Simulation summary

We ran r2SCAN on MgPdO2 (R-3m) (remark: without LO-TO splitting) and found that its highest-frequency Γ mode without LO–TO splitting is 495 1/cm.
When Na$_2$YTe$_2$F (Cmmm, no. 65) is calculated with SevenNet-0 (machine-learned potential) (remark: without LO-TO splitting), the highest-frequency Γ mode without LO–TO splitting is 162 1/cm.
When 1T-TiSe$_2$ (at a pressure of 6 GPa) is calculated with LDA (remark: without LO-TO splitting), the highest-frequency Γ mode without LO–TO splitting is 349 1/cm.
When PtAl$_2$ (I4/mmm, no. 139) ((001) biaxial strain, ε = -2%) is calculated with PBE (remark: without LO-TO splitting), the highest-frequency Γ mode without LO–TO splitting is 422 1/cm.